Simulation summary

compound; space group; case; theory; ΔE_RPA(chalcopyrite) [meV per atom]; magnitude of the RPA energy difference from the chalcopyrite phase [meV per atom]
AuHgTe₂; R-3m; type: chalcopyrite; the RPA on a second structure type (on r2SCAN's orbitals); 30; 30